DFT results

## Mn2GeSe4(101) (I-42m), 5.1 Å thick film
PBEsol results
remark: not the ground state
ionisation energy: 5.09 eV

## La2Pd6P, (0001) surface slab, slab thickness of about 11 Å, indexed in the ordered cell, Pd atoms nearest the surface replaced with Cu
WC results
DOS within ~0.2 eV of EF: 0.536 states/eV per atom